formula, symmetry, system, functional, remark, result
B4Fe2W, No. 71, -, DFT (r2SCAN), -, ΔH_f -0.25 eV atom⁻¹
CGaZr2 MAX phase, -, -, DFT (r2SCAN), -, volume 17.0 Å^3/atom
low-temperature orthorhombic La2NiO4, -, lithium in an interstitial position (Li(i)), r2SCAN+U, -, insertion voltage V_ins (one Li atom added) -1.62 V; effective volume of one added lithium atom 14.0 Å3; change in total cell magnetisation on addition of one lithium atom 1 μ_B
Mn12Nd, No. 119, -, DFT (r2SCAN), -, calculated density 6.23 g cm⁻³; E_compound − E_competing phases 11 meV atom⁻¹; density of states at the Fermi level 0.44 per eV per atom
ordered GeSe0.5S0.5, No. 26, -, r2SCAN+rVV10, -, volume 22.4 Å^3/atom
K2ZnF4, I4/mmm, -, "r2SCAN+U, scaled to measurement", -, Mn²⁺ luminescence energy from r2SCAN+U 1.99 eV
Tl7AgTi8W8O40F8, Cm, -, HSEsol, -, volume 14.8 Å^3/atom
CN2Ta6, No. 162, nickel in an interstitial position (Ni(i)), DFT (r2SCAN), -, E_b of one added Ni atom -2.86 eV; effective volume of one added nickel atom 10.3 Å3; change in total cell magnetisation on addition of one nickel atom 0.00 μ_B
orthorhombic B2Mo2Ni, -, -, DFT (r2SCAN), -, bulk elastic modulus 315 GPa
L10 MnPd, P4/mmm, -, the RPA on formation and cohesion (on r2SCAN's orbitals), -, E_coh (RPA) 3.60 eV atom⁻¹
Ta2Al3, C2/m, (001) surface, DFT (r2SCAN), -, work function 4.57 eV
Ni15O48RhSr16, No. 8, (20-1)-oriented surface, r2SCAN+U, -, surface energy γ 0.76 J/m²
Ca7TaSi4O17F, Pc, -, "r2SCAN+U ΔSCF, scaled to measurement", -, estimated position of the lowest-energy 4f–5d absorption of trivalent cerium 3.36 eV
AuGa3Sc4, No. 6, -, r2SCAN+rVV10, the magnetic order is undecided, magnetic moment per atom 0.05 Bohr magnetons per atom
HfMoGe, Pnma, (210) surface, RPBE, "on (210), next to Hf and Mo", DFT-RPBE N2 dissociation barrier relative to the adsorbed molecule 0.86 eV; dissociative chemisorption energy of N2 with fragments on neighbouring sites at the RPBE level -1.35 eV
Ca2Cl7Cs3, No. 139, (100)-oriented surface, r2SCAN+rVV10, -, surface energy γ 0.28 J/m²